{"formula": "dititanium oxide (Ti2O)", "sg": "Pbcn", "case": "spin-orbit: if heavy", "xc": "phonons alone in r2SCAN, at 300 K", "phonon contribution to the electrical resistivity at room temperature at the r2SCAN level, with any spin-orbit coupling (SOC) correction included [micro-ohm cm]": 41.60, "conduction-electron mean free path at room temperature calculated with r2SCAN plus any correction for spin-orbit interaction [nm]": 6.6}
{"formula": "AcAl2Cd2", "sg": "I4/mmm", "case": "spin-orbit: if heavy", "xc": "the Boltzmann equation for a metal (on r2SCAN's electron-phonon coupling, with PBEsol's spin-orbit correction)", "phonon contribution to the electrical resistivity at room temperature at the r2SCAN level, with any spin-orbit coupling (SOC) correction included [micro-ohm cm]": 13.45, "electrical resistivity due to phonon scattering at room temperature in the direction of highest conductivity (r²SCAN plus any spin-orbit coupling correction) [micro-ohm cm]": 12.44, "resistivity along the most resistive direction divided by that along the least resistive (r²SCAN, any spin-orbit correction included)": 1.29, "conduction-electron mean free path at room temperature calculated with r2SCAN plus any correction for spin-orbit interaction [nm]": 17.0, "τ_Drude(300 K) [fs]": 18.0, "r2SCAN square-wire resistivity ρ (w = 8 nm, T = 300 K, any SOC correction included) [micro-ohm cm]": 41.6}
{"formula": "SiTeTi", "sg": "P4/nmm", "case": "spin-orbit: if heavy", "xc": "the Boltzmann equation for a metal (on r2SCAN's electron-phonon coupling, with PBEsol's spin-orbit correction)", "phonon contribution to the electrical resistivity at room temperature at the r2SCAN level, with any spin-orbit coupling (SOC) correction included [micro-ohm cm]": 21.55, "ρph(300 K) along the most conductive axis [micro-ohm cm]": 14.77, "maximum-to-minimum directional resistivity ratio": 17.80, "conduction-electron mean free path at room temperature calculated with r2SCAN plus any correction for spin-orbit interaction [nm]": 13.2, "electron transport relaxation time τtr at room temperature (Drude model, r2SCAN, incl. any SOC correction) [fs]": 26.2, "r2SCAN square-wire resistivity ρ (w = 8 nm, T = 300 K, any SOC correction included) [micro-ohm cm]": 35.7}
{"formula": "B19 IrMo", "sg": "Pmma", "case": "spin-orbit: if heavy", "xc": "the Boltzmann equation for a metal (on r2SCAN's electron-phonon coupling, with PBEsol's spin-orbit correction)", "phonon contribution to the electrical resistivity at room temperature at the r2SCAN level, with any spin-orbit coupling (SOC) correction included [micro-ohm cm]": 13.53, "electrical resistivity due to phonon scattering at room temperature in the direction of highest conductivity (r²SCAN plus any spin-orbit coupling correction) [micro-ohm cm]": 12.62, "resistivity along the most resistive direction divided by that along the least resistive (r²SCAN, any spin-orbit correction included)": 1.17, "conduction-electron mean free path at room temperature calculated with r2SCAN plus any correction for spin-orbit interaction [nm]": 6.4, "electron transport relaxation time τtr at room temperature (Drude model, r2SCAN, incl. any SOC correction) [fs]": 8.7, "electrical resistivity of a square nanowire 8 nm wide at room temperature [micro-ohm cm]": 19.4}
{"formula": "MoN2Zr2", "sg": "P4/nmm", "case": "spin-orbit: if heavy", "xc": "phonons alone in r2SCAN, at 300 K", "phonon contribution to the electrical resistivity at room temperature at the r2SCAN level, with any spin-orbit coupling (SOC) correction included [micro-ohm cm]": 19.47, "conduction-electron mean free path at room temperature calculated with r2SCAN plus any correction for spin-orbit interaction [nm]": 8.8}
{"formula": "KZn13", "sg": "Fm-3c", "case": "spin-orbit: if heavy", "xc": "phonons alone in r2SCAN, at 300 K", "phonon contribution to the electrical resistivity at room temperature at the r2SCAN level, with any spin-orbit coupling (SOC) correction included [micro-ohm cm]": 14.02, "conduction-electron mean free path at room temperature calculated with r2SCAN plus any correction for spin-orbit interaction [nm]": 23.1}
{"formula": "ordered PtTe0.75Se0.25", "sg": "R3m", "case": "spin-orbit: if heavy", "xc": "the Boltzmann equation for a metal (on r2SCAN's electron-phonon coupling, with PBEsol's spin-orbit correction)", "phonon contribution to the electrical resistivity at room temperature at the r2SCAN level, with any spin-orbit coupling (SOC) correction included [micro-ohm cm]": 19.24, "ρph(300 K) along the most conductive axis [micro-ohm cm]": 14.95, "maximum-to-minimum directional resistivity ratio": 3.01, "conduction-electron mean free path at room temperature calculated with r2SCAN plus any correction for spin-orbit interaction [nm]": 7.3, "electron transport relaxation time τtr at room temperature (Drude model, r2SCAN, incl. any SOC correction) [fs]": 10.1, "r2SCAN square-wire resistivity ρ (w = 8 nm, T = 300 K, any SOC correction included) [micro-ohm cm]": 26.8}
{"formula": "ordered NiIn0.5Ga0.5", "sg": "P-6m2", "case": "spin-orbit: if heavy", "xc": "phonons alone in r2SCAN, at 300 K", "phonon contribution to the electrical resistivity at room temperature at the r2SCAN level, with any spin-orbit coupling (SOC) correction included [micro-ohm cm]": 8.79, "conduction-electron mean free path at room temperature calculated with r2SCAN plus any correction for spin-orbit interaction [nm]": 17.9}
{"formula": "CNScTa", "sg": "P4/nmm", "case": "spin-orbit: if heavy", "xc": "the Boltzmann equation for a metal (on r2SCAN's electron-phonon coupling, with PBEsol's spin-orbit correction)", "phonon contribution to the electrical resistivity at room temperature at the r2SCAN level, with any spin-orbit coupling (SOC) correction included [micro-ohm cm]": 28.35, "ρph(300 K) along the most conductive axis [micro-ohm cm]": 19.48, "maximum-to-minimum directional resistivity ratio": 16.26, "conduction-electron mean free path at room temperature calculated with r2SCAN plus any correction for spin-orbit interaction [nm]": 6.9, "electron transport relaxation time τtr at room temperature (Drude model, r2SCAN, incl. any SOC correction) [fs]": 7.4, "r2SCAN square-wire resistivity ρ (w = 8 nm, T = 300 K, any SOC correction included) [micro-ohm cm]": 32.8}
{"formula": "zirconium silicon telluride (ZrSiTe)", "sg": "P4/nmm", "case": "spin-orbit: if heavy", "xc": "the Boltzmann equation for a metal (on r2SCAN's electron-phonon coupling, with PBEsol's spin-orbit correction)", "phonon contribution to the electrical resistivity at room temperature at the r2SCAN level, with any spin-orbit coupling (SOC) correction included [micro-ohm cm]": 25.69, "ρph(300 K) along the most conductive axis [micro-ohm cm]": 17.82, "maximum-to-minimum directional resistivity ratio": 12.46, "conduction-electron mean free path at room temperature calculated with r2SCAN plus any correction for spin-orbit interaction [nm]": 13.8, "electron transport relaxation time τtr at room temperature (Drude model, r2SCAN, incl. any SOC correction) [fs]": 22.1, "r2SCAN square-wire resistivity ρ (w = 8 nm, T = 300 K, any SOC correction included) [micro-ohm cm]": 43.2}
{"formula": "WP", "sg": "I41md", "case": "spin-orbit: if heavy", "xc": "the Boltzmann equation for a metal (on r2SCAN's electron-phonon coupling, with PBEsol's spin-orbit correction)", "phonon contribution to the electrical resistivity at room temperature at the r2SCAN level, with any spin-orbit coupling (SOC) correction included [micro-ohm cm]": 27.18, "electrical resistivity due to phonon scattering at room temperature in the direction of highest conductivity (r²SCAN plus any spin-orbit coupling correction) [micro-ohm cm]": 24.47, "resistivity along the most resistive direction divided by that along the least resistive (r²SCAN, any spin-orbit correction included)": 1.18, "conduction-electron mean free path at room temperature calculated with r2SCAN plus any correction for spin-orbit interaction [nm]": 4.5, "electron transport relaxation time τtr at room temperature (Drude model, r2SCAN, incl. any SOC correction) [fs]": 7.1, "electrical resistivity of a square nanowire 8 nm wide at room temperature [micro-ohm cm]": 33.9}
{"formula": "NZr2", "sg": "P4_2/mnm", "case": "spin-orbit: if heavy", "xc": "phonons alone in r2SCAN, at 300 K", "phonon contribution to the electrical resistivity at room temperature at the r2SCAN level, with any spin-orbit coupling (SOC) correction included [micro-ohm cm]": 27.51, "conduction-electron mean free path at room temperature calculated with r2SCAN plus any correction for spin-orbit interaction [nm]": 5.8}
{"formula": "B4NbSc", "sg": "P6/mmm", "case": "spin-orbit: if heavy", "xc": "phonons alone in r2SCAN, at 300 K", "phonon contribution to the electrical resistivity at room temperature at the r2SCAN level, with any spin-orbit coupling (SOC) correction included [micro-ohm cm]": 8.06, "conduction-electron mean free path at room temperature calculated with r2SCAN plus any correction for spin-orbit interaction [nm]": 25.3}
{"formula": "TaW3N", "sg": "P4/nmm", "case": "spin-orbit: if heavy", "xc": "the Boltzmann equation for a metal (on r2SCAN's electron-phonon coupling, with PBEsol's spin-orbit correction)", "phonon contribution to the electrical resistivity at room temperature at the r2SCAN level, with any spin-orbit coupling (SOC) correction included [micro-ohm cm]": 15.58, "electrical resistivity due to phonon scattering at room temperature in the direction of highest conductivity (r²SCAN plus any spin-orbit coupling correction) [micro-ohm cm]": 10.88, "resistivity along the most resistive direction divided by that along the least resistive (r²SCAN, any spin-orbit correction included)": 10.54, "conduction-electron mean free path at room temperature calculated with r2SCAN plus any correction for spin-orbit interaction [nm]": 26.2, "electron transport relaxation time τtr at room temperature (Drude model, r2SCAN, incl. any SOC correction) [fs]": 20.1, "r2SCAN square-wire resistivity ρ (w = 8 nm, T = 300 K, any SOC correction included) [micro-ohm cm]": 38.4}
{"formula": "N4OTi4", "sg": "I4/m", "case": "spin-orbit: if heavy", "xc": "phonons alone in r2SCAN, at 300 K", "phonon contribution to the electrical resistivity at room temperature at the r2SCAN level, with any spin-orbit coupling (SOC) correction included [micro-ohm cm]": 29.44, "conduction-electron mean free path at room temperature calculated with r2SCAN plus any correction for spin-orbit interaction [nm]": 5.2}
{"formula": "Cu2In2Pd5", "sg": "Cmcm", "case": "spin-orbit: if heavy", "xc": "phonons alone in r2SCAN, at 300 K", "phonon contribution to the electrical resistivity at room temperature at the r2SCAN level, with any spin-orbit coupling (SOC) correction included [micro-ohm cm]": 4.15, "conduction-electron mean free path at room temperature calculated with r2SCAN plus any correction for spin-orbit interaction [nm]": 31.4}